HISS predicts that Ag₂HgGeSe₄ (space group No. 82) has a calculated band gap of 1.29 eV.